First-principles data

At the r2SCAN+rVV10 level, atomic N adsorbed on θ-TaN(0001), with a full layer of NH in the places of the next N (coverage of 1.12 × 10¹⁴ cm⁻²) (remark: an idealized termination; a bond of the surface opens) shows a d_min(N_ads-Ta_surf) of 2.09 Å and a minimum N_ads–N_surf bond length of 1.31 Å.